First-principles data

[detailed balance with unit sticking on r2SCAN+rVV10//rev-vdW-DF2] MoCp(CO)2(NO) adsorbed on Mo(111) (remark: the same calculation in rev-vdW-DF2 missed its lab check on binding energies): log10 k_des(200 °C) in s⁻¹ = -46.5, log10 k_des(300 °C) in s⁻¹ = -34.9, log10 k_des(400 °C) in s⁻¹ = -26.7
[detailed balance with unit sticking on r2SCAN+rVV10//rev-vdW-DF2] cod adsorbed on Si-terminated PtSi(011) (axes b < a < c), cod: 1,5-cyclooctadiene (remark: the same calculation in rev-vdW-DF2 missed its lab check on binding energies): log10 k_des(200 °C) in s⁻¹ = -5.6, log10 k_des(300 °C) in s⁻¹ = -1.4, log10 k_des(400 °C) in s⁻¹ = 1.4
[detailed balance with unit sticking on rev-vdW-DF2] RhI3 adsorbed on Rh(111) (remark: this method missed its lab check on binding energies): log10 k_des(200 °C) in s⁻¹ = -51.4, log10 k_des(300 °C) in s⁻¹ = -39.3, log10 k_des(400 °C) in s⁻¹ = -30.8
[detailed balance with unit sticking on optB88-vdW//rev-vdW-DF2] NH₃/CoSi₂(110) with mixed Co/Si termination (remark: the same calculation in rev-vdW-DF2 missed its lab check on binding energies): log10 k_des(200 °C) in s⁻¹ = 5.3, log10 k_des(300 °C) in s⁻¹ = 7.0, log10 k_des(400 °C) in s⁻¹ = 8.2
[detailed balance with unit sticking on RPBE//rev-vdW-DF2] Si₃H₈ adsorbate on the Si termination of HfSi(210) (axis convention b < c < a) (remark: the same calculation in rev-vdW-DF2 missed its lab check on binding energies; an adsorbate has partly split): log10 k_des(200 °C) in s⁻¹ = 9.1, log10 k_des(300 °C) in s⁻¹ = 10.9, log10 k_des(400 °C) in s⁻¹ = 12.2
[detailed balance with unit sticking on optB88-vdW//rev-vdW-DF2] MoI₄ on the Si-terminated (110) surface of Mo₃Si (remark: the same calculation in rev-vdW-DF2 missed its lab check on binding energies): log10 k_des(200 °C) in s⁻¹ = -22.3, log10 k_des(300 °C) in s⁻¹ = -15.2, log10 k_des(400 °C) in s⁻¹ = -10.2
[detailed balance with unit sticking on r2SCAN+rVV10//rev-vdW-DF2] H₂O on Ir(211) (remark: the same calculation in rev-vdW-DF2 missed its lab check on binding energies): log10 k_des(200 °C) in s⁻¹ = 5.9, log10 k_des(300 °C) in s⁻¹ = 7.4, log10 k_des(400 °C) in s⁻¹ = 8.4
[detailed balance with unit sticking on optB88-vdW//rev-vdW-DF2] RuCp2 adsorbed on Ru(10-15) (remark: the same calculation in rev-vdW-DF2 missed its lab check on binding energies; some starts fell apart, so it may be short-lived): log10 k_des(200 °C) in s⁻¹ = -19.7, log10 k_des(300 °C) in s⁻¹ = -13.4, log10 k_des(400 °C) in s⁻¹ = -9.0
[detailed balance with unit sticking on r2SCAN+rVV10//rev-vdW-DF2] CH3CCH adsorbed on Mo/Si-terminated tetragonal MoSi2(110) (remark: the same calculation in rev-vdW-DF2 missed its lab check on binding energies): log10 k_des(200 °C) in s⁻¹ = -14.8, log10 k_des(300 °C) in s⁻¹ = -9.1, log10 k_des(400 °C) in s⁻¹ = -5.1
[detailed balance with unit sticking on RPBE//rev-vdW-DF2] AlH2Cl adsorbed on Al-terminated RuAl(100) (remark: the same calculation in rev-vdW-DF2 missed its lab check on binding energies): log10 k_des(200 °C) in s⁻¹ = -2.3, log10 k_des(300 °C) in s⁻¹ = 1.1, log10 k_des(400 °C) in s⁻¹ = 3.4
[detailed balance with unit sticking on RPBE//rev-vdW-DF2] SiI₂ on Si-terminated tetragonal WSi₂(112) (remark: the same calculation in rev-vdW-DF2 missed its lab check on binding energies; a pose with a barely broken bond is lower; some starts fell apart, so it may be short-lived): log10 k_des(200 °C) in s⁻¹ = 2.3, log10 k_des(300 °C) in s⁻¹ = 4.9, log10 k_des(400 °C) in s⁻¹ = 6.7
[detailed balance with unit sticking on r2SCAN+rVV10//rev-vdW-DF2] SiH₂I₂ on Cu(111) (remark: the same calculation in rev-vdW-DF2 missed its lab check on binding energies; an adsorbate has partly split; some starts fell apart, so it may be short-lived): log10 k_des(200 °C) in s⁻¹ = -11.1, log10 k_des(300 °C) in s⁻¹ = -6.4, log10 k_des(400 °C) in s⁻¹ = -3.1
[detailed balance with unit sticking on optB88-vdW//rev-vdW-DF2] cyclo[CH₂CH₂CH₂CHCH] on the Ni termination of δ-Ni₂Si(100) (cell axes b < a < c) (remark: the same calculation in rev-vdW-DF2 missed its lab check on binding energies): log10 k_des(200 °C) in s⁻¹ = 1.5, log10 k_des(300 °C) in s⁻¹ = 4.2, log10 k_des(400 °C) in s⁻¹ = 6.1
[detailed balance with unit sticking on r2SCAN+rVV10//rev-vdW-DF2] C2H6 adsorbed on Al/Co-terminated CoAl(110) (remark: the same calculation in rev-vdW-DF2 missed its lab check on binding energies; the slab's lower magnetic state isn't used): log10 k_des(200 °C) in s⁻¹ = 11.6, log10 k_des(300 °C) in s⁻¹ = 11.9, log10 k_des(400 °C) in s⁻¹ = 12.0
[detailed balance with unit sticking on r2SCAN+rVV10//rev-vdW-DF2] Al(CH₃)₃ on Ni(111) (remark: the same calculation in rev-vdW-DF2 missed its lab check on binding energies; some starts fell apart, so it may be short-lived): log10 k_des(200 °C) in s⁻¹ = -0.1, log10 k_des(300 °C) in s⁻¹ = 3.0, log10 k_des(400 °C) in s⁻¹ = 5.1
[detailed balance with unit sticking on RPBE//rev-vdW-DF2] AlH2(CH3) adsorbed on Al-terminated θ-CuAl2(001) (remark: the same calculation in rev-vdW-DF2 missed its lab check on binding energies): log10 k_des(200 °C) in s⁻¹ = 2.1, log10 k_des(300 °C) in s⁻¹ = 4.7, log10 k_des(400 °C) in s⁻¹ = 6.5
[detailed balance with unit sticking on r2SCAN+rVV10//rev-vdW-DF2] AlCl₃ on W(110) (remark: the same calculation in rev-vdW-DF2 missed its lab check on binding energies; some starts fell apart, so it may be short-lived): log10 k_des(200 °C) in s⁻¹ = -12.1, log10 k_des(300 °C) in s⁻¹ = -7.2, log10 k_des(400 °C) in s⁻¹ = -3.8
[detailed balance with unit sticking on optB88-vdW//rev-vdW-DF2] Al(Me-amd)(N(CH₃)₂)2 on the mixed Al/Rh termination of RhAl(110), Me-amd: N,N'-dimethylacetamidinate (remark: the same calculation in rev-vdW-DF2 missed its lab check on binding energies): log10 k_des(200 °C) in s⁻¹ = -4.8, log10 k_des(300 °C) in s⁻¹ = 0.1, log10 k_des(400 °C) in s⁻¹ = 3.5
[detailed balance with unit sticking on r2SCAN+rVV10//rev-vdW-DF2] cyclo[CH2CH2CH2CH2CHCH] adsorbed on Al-terminated γ-TiAl(110) (remark: the same calculation in rev-vdW-DF2 missed its lab check on binding energies; the slab's lower magnetic state isn't used): log10 k_des(200 °C) in s⁻¹ = 10.2, log10 k_des(300 °C) in s⁻¹ = 11.2, log10 k_des(400 °C) in s⁻¹ = 11.8
[detailed balance with unit sticking on RPBE//rev-vdW-DF2] SiH₂F₂ on the Si/Ti-terminated C54 TiSi₂(131) surface (a < b < c setting) (remark: the same calculation in rev-vdW-DF2 missed its lab check on binding energies; some starts fell apart, so it may be short-lived): log10 k_des(200 °C) in s⁻¹ = 11.2, log10 k_des(300 °C) in s⁻¹ = 12.2, log10 k_des(400 °C) in s⁻¹ = 12.8
[detailed balance with unit sticking on r2SCAN+rVV10//rev-vdW-DF2] HN(CH₃)₂/Ti₅Si₃(0001) with mixed Si/Ti termination (remark: the same calculation in rev-vdW-DF2 missed its lab check on binding energies; run without spin, with rev-vdW-DF2's change with spin added; the program warned about an electronic state): log10 k_des(200 °C) in s⁻¹ = 1.7, log10 k_des(300 °C) in s⁻¹ = 4.3, log10 k_des(400 °C) in s⁻¹ = 6.1
[detailed balance with unit sticking on rev-vdW-DF2] Si₂Cl₆ on the Si-terminated (10-12) surface of NbSi₂ (remark: this method missed its lab check on binding energies): log10 k_des(200 °C) in s⁻¹ = 12.1, log10 k_des(300 °C) in s⁻¹ = 12.9, log10 k_des(400 °C) in s⁻¹ = 13.4
[detailed balance with unit sticking on rev-vdW-DF2] SiH3OCH(CH2N(CH3)2)(CH3) adsorbed on Ni/Si-terminated NiSi(010) (axes b < a < c) (remark: this method missed its lab check on binding energies): log10 k_des(200 °C) in s⁻¹ = 2.6, log10 k_des(300 °C) in s⁻¹ = 5.5, log10 k_des(400 °C) in s⁻¹ = 7.6
[detailed balance with unit sticking on r2SCAN+rVV10//rev-vdW-DF2] SiF₃I adsorption on Ru/Si-terminated CsCl-type RuSi(110) (remark: the same calculation in rev-vdW-DF2 missed its lab check on binding energies): log10 k_des(200 °C) in s⁻¹ = 10.3, log10 k_des(300 °C) in s⁻¹ = 11.3, log10 k_des(400 °C) in s⁻¹ = 11.9
[detailed balance with unit sticking on r2SCAN+rVV10//rev-vdW-DF2] SiH3OC(CH3)(CHC(CH3)(O)) adsorbed on Sc/Si-terminated ScSi(010) (axes c < a < b) (remark: the same calculation in rev-vdW-DF2 missed its lab check on binding energies; the program warned about an electronic state; a lower, chelated state may have been missed): log10 k_des(200 °C) in s⁻¹ = -19.0, log10 k_des(300 °C) in s⁻¹ = -12.2, log10 k_des(400 °C) in s⁻¹ = -7.4
[detailed balance with unit sticking on optB88-vdW//rev-vdW-DF2] Hacac adsorbed on Al/Sc-terminated Al3Sc(111), Hacac: acetylacetone (enol) (remark: the same calculation in rev-vdW-DF2 missed its lab check on binding energies): log10 k_des(200 °C) in s⁻¹ = -0.3, log10 k_des(300 °C) in s⁻¹ = 2.9, log10 k_des(400 °C) in s⁻¹ = 5.2
[detailed balance with unit sticking on rev-vdW-DF2] SiH3N(C(CH3)(NCH3))(CH3) adsorbed on Si-terminated IrSi(011) (axes b < a < c) (remark: this method missed its lab check on binding energies; some starts fell apart, so it may be short-lived): log10 k_des(200 °C) in s⁻¹ = 0.9, log10 k_des(300 °C) in s⁻¹ = 4.0, log10 k_des(400 °C) in s⁻¹ = 6.1
[detailed balance with unit sticking on rev-vdW-DF2] SiI₃CH₂CHCH₂/CoSi(100) with mixed Co/Si termination (remark: this method missed its lab check on binding energies): log10 k_des(200 °C) in s⁻¹ = -5.1, log10 k_des(300 °C) in s⁻¹ = -0.8, log10 k_des(400 °C) in s⁻¹ = 2.2
[detailed balance with unit sticking on RPBE//rev-vdW-DF2] NiCp(NO) adsorbed on Al/Ni-terminated NiAl(110) (remark: the same calculation in rev-vdW-DF2 missed its lab check on binding energies): log10 k_des(200 °C) in s⁻¹ = 11.9, log10 k_des(300 °C) in s⁻¹ = 12.9, log10 k_des(400 °C) in s⁻¹ = 13.5
[detailed balance with unit sticking on r2SCAN+rVV10//rev-vdW-DF2] cyclic adsorbate cyclo[C(CH₃)CH₂CH₂CH₂CH] on a Pt(111) slab (remark: the same calculation in rev-vdW-DF2 missed its lab check on binding energies): log10 k_des(200 °C) in s⁻¹ = -1.9, log10 k_des(300 °C) in s⁻¹ = 1.6, log10 k_des(400 °C) in s⁻¹ = 4.1
[detailed balance with unit sticking on optB88-vdW//rev-vdW-DF2] CH3C(CH2)CH3 adsorbed on Si-terminated Mo5Si3(110) (remark: the same calculation in rev-vdW-DF2 missed its lab check on binding energies): log10 k_des(200 °C) in s⁻¹ = 3.9, log10 k_des(300 °C) in s⁻¹ = 6.3, log10 k_des(400 °C) in s⁻¹ = 7.9
[detailed balance with unit sticking on rev-vdW-DF2] SiBr₃I on the Si-terminated (10-12) surface of TaSi₂ (remark: this method missed its lab check on binding energies): log10 k_des(200 °C) in s⁻¹ = 11.6, log10 k_des(300 °C) in s⁻¹ = 12.5, log10 k_des(400 °C) in s⁻¹ = 13.1